Compound	System	Functional	Shortest distance from the molecule's C to the surface's Ru [Å]	Height of the precursor's Ru above the undisturbed layer's top heavy atom [Å]	Net Bader charge of the adsorbed molecule [e]
Ru(0001) (clean surface)	tricarbonyl(1,3-cyclohexadiene)ruthenium adsorbed on a full inhibitor layer of trimethoxy(propyl)silane (bound by Si(nPr)(OMe)3 → SiC6H15O3* + ½ H2; 1.9 per nm²), less one molecule per cell,, 1.57 nm² cell	r2SCAN+rVV10	3.07	-0.2	-0.15